According to r2SCAN-D4//ωB97X-D3(BJ), the gas-phase dissociative electron attachment e⁻ + InCl2(StBu) → InCl2 + StBu⁻ (remark: not checked against measurements) has a thermochemical threshold energy at 0 K of 0.82 eV.

At the CCSD(T)//ωB97X-D3(BJ) level, the gas-phase dissociative electron attachment e⁻ + BMeF → BMe + F⁻ (remark: not checked against measurements) shows a thermochemical threshold energy at 0 K of 2.51 eV.

According to B2GP-PLYP-D3(BJ)//ωB97X-D3(BJ), the gas-phase ion-pair formation e⁻ + SiCl3(OPh) → SiCl2(OPh)⁺ + Cl⁻ + e⁻ (remark: not checked against measurements) has a thermochemical threshold energy at 0 K of 8.44 eV.

At the r2SCAN-D4//ωB97X-D3(BJ) level, the gas-phase dissociative ionization e⁻ + c-C4HF7 → C4HF6⁺ (SMILES F[C]1C(F)C(F)(F)C1(F)F) + F + 2 e⁻ (parent molecule: heptafluorocyclobutane) shows a thermochemical threshold energy at 0 K of 14.24 eV.

According to r2SCAN-D4//ωB97X-D3(BJ), the gas-phase dissociative electron attachment e⁻ + SnH3Me → SnH2Me⁻ + H (remark: not checked against measurements) has a thermochemical threshold energy at 0 K of 1.44 eV.

According to B2GP-PLYP-D3(BJ)//ωB97X-D3(BJ), e + Ir(C2H4)(CO) → C2H4 + Ir(CO)+ + 2e (dissociative ionization, gas phase) (remark: not checked against measurements) has a thermochemical threshold energy at 0 K of 10.46 eV.

At the ωB97M-V//ωB97X-D3(BJ) level, the gas-phase electron–TaCl3 collision process yielding the TaCl2⁺ fragment ion, a neutral Cl atom and 2 free electrons (remark: not checked against measurements; a ground state's spin is unsure; spin-contaminated) shows a thermochemical threshold energy at 0 K of 12.68 eV.

At the ωB97M-V//ωB97X-D3(BJ) level, the gas-phase electron–SiClBrI2 collision process yielding the SiClI2⁺ fragment ion, a neutral Br atom and 2 free electrons (remark: not checked against measurements) shows a thermochemical threshold energy at 0 K of 11.03 eV.